silicon on the hafnium site near the interface of a-HfO2 on a-In3GaZn2O8, layer: amorphous HfO2, distance from interface 1: 2.5 Å, bonded atoms: 8 O / HSE (remark: one site in one model; a metastable level; the glass itself may hold the carrier; involves a charge at which the stack's own anions bond to each other; not converged with the cell's size; this method missed its lab check) / +4/+3 CTL referenced to the VBM of amorphous In3GaZn2O8: 0.38 eV / trap depth below the conduction band of amorphous In3GaZn2O8, +4/+3 transition: 1.88 eV / +4/+3 CTL referenced to the VBM of amorphous HfO2: 0.82 eV / trap depth below the conduction band of amorphous HfO2, +4/+3 transition: 4.73 eV / +3/+2 CTL referenced to the VBM of amorphous In3GaZn2O8: 0.16 eV / trap depth below the conduction band of amorphous In3GaZn2O8, +3/+2 transition: 2.10 eV